Compound; Space group; Theory; Remark; Computed band gap [eV]; measured
orthorhombic AgNTi2; No. 63; r²SCAN; -; 0.0; -
monoclinic CrCuS4Zr; No. 8; HSE; -; 1.4; -
Cu3F8; P21/c; HSE; -; 2.5; -
orthorhombic CuSmSrTe3; No. 63; HSE; 4f levels left out; 1.1; -
monoclinic MgSe8Zr4; No. 12; HSE; -; 0.0; -
CaCuGe3; C2/m; r²SCAN; -; 0.0; -
C15H9BrCl2O; P21; r2SCAN+rVV10; -; 2.5; -
Zr3Al2; P42/mnm; r²SCAN; -; 0.0; band gap = 0 eV (metallic, no gap)
antifluorite beryllium carbide; -; HSE; -; 1.9; -
triclinic C5H6Cl2GaN; No. 2; r2SCAN+rVV10; -; 4.0; -
triclinic C8H11N7O5; No. 2; HSE; -; 3.4; -
Tl4LaNp3O12; Im-3m; HSE; -; 2.8; -
orthorhombic BrI3PdRb2; No. 38; HSE; -; 1.8; -
monoclinic FeRbSSe; No. 12; HSE; -; 2.2; -
YCuMgTe3; P21/m; r2SCAN+rVV10; -; 0.6; -
Pb3CuO4; Cmcm; HSE; -; 2.6; -